DFT results

[r2SCAN+rVV10] unpassivated β-Ga2O3(010), reaction HfCl4 → HfCl3* + Cl* (dissociative adsorption), 1.37 nm² surface cell: transition-state interatomic distance of the Hf–O bond made in the reaction = 1.99 Å, transition-state interatomic distance of the Cl–Ga bond made in the reaction = 2.15 Å, d(Hf–Cl) at the TS (bond cleaved) = 3.51 Å, lower bound on the imaginary vibrational wavenumber of the transition state = 54 cm⁻¹
[r2SCAN+rVV10] amorphous Ta2O5 surface with an OH density of 4.7 nm⁻², reaction Hf(NO3)4 → Hf(NO3)3* + NO3* (with one of the surface's OH pulled off it and onto the Hf), 1.27 nm² supercell (remark: one patch of a glass that a learned potential made; the slab has a lower form): d_TS(Hf–O) of the bond formed in the reaction = 1.86 Å, d_TS(O–Ta) of the bond formed in the reaction = 2.24 Å, shorter of the two scissile hafnium–oxygen bond distances at the transition state = 3.07 Å, hafnium–oxygen distance in the transition state for the longer of the two such bonds broken in the reaction = 4.24 Å, lower bound on the magnitude of the imaginary vibrational frequency at the transition state = 29 cm⁻¹
[r2SCAN+rVV10] amorphous Al2O3 surface with an OH density of 7.2 nm⁻², reaction Hf(MeCp)2Me(OMe) → Hf(MeCp)2(OMe)* + Me* (Hf(MeCp)2Me(OMe) = methoxo(methyl)bis(methylcyclopentadienyl)hafnium), 2.22 nm² supercell (remark: one patch of a glass that a learned potential made; the slab has a lower form): d_TS(Hf–O) of the bond formed in the reaction = 2.15 Å, d_TS(C–Al) of the bond formed in the reaction = 2.27 Å, d_TS(Hf–C) of the bond cleaved in the reaction = 2.60 Å, lower bound on the magnitude of the imaginary vibrational frequency at the transition state = 79 cm⁻¹
[r2SCAN+rVV10] hydroxylated α-cristobalite SiO2(101) with 4.9 single silanols per nm², reaction O-Hf(C5H5)(NMe2)2* + MeOH → O-Hf(C5H5)(NMe2)(OMe)* + HNMe2 (co-reactant's ligand exchange; following O-H* + HfCp(NMe2)3 → O-Hf(C5H5)(NMe2)2* + HNMe2; the grafted Hf is bonded to one O of the surface), 1.63 nm² surface cell (remark: the saddle covers only part of the step): transition-state interatomic distance of the Hf–O bond made in the reaction = 4.16 Å, transition-state interatomic distance of the H–O bond made in the reaction = 3.01 Å, transition-state interatomic distance of the H–N bond made in the reaction = 1.25 Å, TS bond length of the shorter of the two O–H bonds that are cleaved = 0.97 Å, TS bond length of the longer of the two O–H bonds that are cleaved = 1.25 Å, d(Hf–N) at the TS (bond cleaved) = 2.19 Å